Simulation summary

| Formula | Space group | Case | Theory | Electron affinity [eV] |
|---|---|---|---|---|
| ordered GaP0.5As0.5 | P21/m, #11 | (010) surface plane, 9.8-Å-thick slab | PBEsol | 4.25 |